compound; symmetry; system; theory; remark; result
Al4TeSe2S; No. 156; uniaxial strain ε = +1.6% along [1-100]; DFT (LDA); -; harmonic average of the effective mass of holes over crystal directions 0.308 mₑ
2H-SiGe; -; (0001)-plane biaxial strain: +4.5%, cell clamped out of plane; GFN1-xTB (tight binding); -; "harmonic average of the effective mass of holes over crystal directions 0.185 mₑ; energy relative to the unstrained structure 45.09 meV atom⁻¹; average in-plane stress (σxx + σyy)/2 (tensile > 0) 5.904 GPa"
tausonite (strontium titanate); -; uniaxial strain ε = +1% along [001]; DFT (LDA); doubtful; harmonic average of the effective mass of holes over crystal directions 1.168 mₑ
Ba3In2O6; No. 139; under biaxial strain of -0.8% in the (100) plane; DFT (LDA); -; harmonic average of the effective mass of holes over crystal directions 0.997 mₑ
BiIn3O6; No. 146; -; DFT-PBEsol; -; harmonic average of the effective mass of holes over crystal directions 2.470 mₑ
Pb3HfTi2O9; Cmmm; -; SCAN; doubtful; harmonic average of the effective mass of holes over crystal directions 0.490 mₑ
GeNbAsO6; No. 149; -; DFT-PBE; -; harmonic average of the effective mass of holes over crystal directions 0.557 mₑ
La4Y2O9; No. 146; under biaxial strain of -0.5% in the (0001) plane; DFT-PBEsol; -; "harmonic average of the effective mass of holes over crystal directions 2.288 mₑ; energy relative to the unstrained structure 0.611 meV atom⁻¹; average in-plane stress (σxx + σyy)/2 (tensile > 0) -1.286 GPa"
Sc5In2N7; No. 12; (001)-plane biaxial strain: -2.25%, cell clamped out of plane; PW91; doubtful; harmonic average of the effective mass of holes over crystal directions 0.486 mₑ
orthorhombic silicon diselenide; -; under biaxial strain of -0.75% in the (001) plane; rev-vdW-DF2; -; harmonic average of the effective mass of holes over crystal directions 1.163 mₑ
Cs3Na2Cl5; No. 123; -; DFT (LDA); doubtful; harmonic average of the effective mass of holes over crystal directions 1.596 mₑ
CuAu-ordered Ga2AsP; No. 115; -; PBE+D3(BJ); -; harmonic average of the effective mass of holes over crystal directions 0.135 mₑ
YGaO3; No. 12; -; DFT-PBE; -; harmonic average of the effective mass of holes over crystal directions 2.551 mₑ
hafnium silicate; No. 113; at p = 2.5 GPa; DFT-PBE; -; harmonic average of the effective mass of holes over crystal directions 2.082 mₑ
rutile SnO2; P42/mnm; -; DFT (LDA); -; harmonic average of the effective mass of holes over crystal directions 1.409 mₑ
Na2TaNbO6; No. 25; -; WC; doubtful; harmonic average of the effective mass of holes over crystal directions 1.579 mₑ
scandium niobate; No. 115; -; DFT-PBE; -; harmonic average of the effective mass of holes over crystal directions 1.426 mₑ
Cs2PbO3; No. 36; -; TPSS; doubtful; harmonic average of the effective mass of holes over crystal directions 3.220 mₑ
Sn2S3Se; P3m1; +2% biaxial strain in the (0001) plane; PBE+D3(BJ); -; "harmonic average of the effective mass of holes over crystal directions 0.642 mₑ; energy relative to the unstrained structure 7.608 meV atom⁻¹; average in-plane stress (σxx + σyy)/2 (tensile > 0) 2.565 GPa"
natrite (sodium carbonate); -; under biaxial strain of +1.5% in the (001) plane; DFT-r2SCAN; doubtful; harmonic average of the effective mass of holes over crystal directions 3.306 mₑ
KLiS2; No. 156; -; DFT-PBE; -; harmonic average of the effective mass of holes over crystal directions 1.184 mₑ
LaHfNO2; No. 51; at p = 6 GPa; revTPSS; -; harmonic average of the effective mass of holes over crystal directions 0.566 mₑ
W2S3Te; No. 44; -; rev-vdW-DF2; -; harmonic average of the effective mass of holes over crystal directions 1.327 mₑ
Zn2GaAl3O8; Cm; +2% uniaxial strain along [010]; DFT-PBEsol; doubtful; harmonic average of the effective mass of holes over crystal directions 1.468 mₑ
AlBiO4; P3221; on the lattice of AlSbO4; DFT-PBEsol; doubtful; harmonic average of the effective mass of holes over crystal directions 5.391 mₑ
Ca2ZrTiO6; No. 38; -; DFT-PBEsol; -; harmonic average of the effective mass of holes over crystal directions 1.626 mₑ
HfZrTi2O8; No. 6; uniaxial strain ε = +1% along [001]; DFT-PBEsol; doubtful; harmonic average of the effective mass of holes over crystal directions 2.774 mₑ
Ba2ZrTiO6; No. 25; at p = 2 GPa; DFT-PBEsol; doubtful; harmonic average of the effective mass of holes over crystal directions 1.211 mₑ
TiSiC2; R3m; -; DFT (LDA); -; harmonic average of the effective mass of holes over crystal directions 1.395 mₑ
Cs3NbO8; No. 121; -; DFT (LDA); doubtful; harmonic average of the effective mass of holes over crystal directions 4.845 mₑ
MgCd4S5; I-4m2; -; DFT-PBE; -; harmonic average of the effective mass of holes over crystal directions 0.404 mₑ
CdZnTe2; No. 156; -; DFT-r2SCAN; -; harmonic average of the effective mass of holes over crystal directions 0.261 mₑ